1. vacuum-separated HfO2 (011) slab containing 8 cation planes and constructed from the non-centrosymmetric orthorhombic structure (space group Pca2_1), polar axis c, with 2 × (O replaced by 2 F) on each face per 37 Å² cell: r2SCAN+rVV10 (remark: not checked against measurements; includes the effect of the field from its faces' net charge; the bare film is only metastable) total-energy change per oxygen atom of the bare film replaced by 2 F, with uptake of HF and release of H2O (exothermic if negative) -2.560 eV
2. slab model of the tetragonal Hf0.5Zr0.5O2 (110) surface (P42/nmc, free-standing, 6 cation layers), indexed on a 3.6 × 3.6 × 5.2 Å cell, Hf and Zr in alternate planes, with 2 × (O replaced by 2 F) on each face per 26 Å² cell: PBEsol on r2SCAN+rVV10 geometries (remark: not checked against measurements; the bare film is only metastable; it may have no barrier to the lower form; only metastable) total-energy change per oxygen atom of the bare film replaced by 2 F, with uptake of HF and release of H2O (exothermic if negative) -2.550 eV
3. a free-standing (010) film of 6 cation layers cut from polar orthorhombic (Pca21) ZrO2, polar axis c, with 1 NH3 taken up on each face per 27 Å² cell: r2SCAN on r2SCAN+rVV10 geometries (remark: not checked against measurements; the bare film is only metastable) ΔE per adsorbed NH3 with respect to the clean film (negative when adsorption is favored) -1.421 eV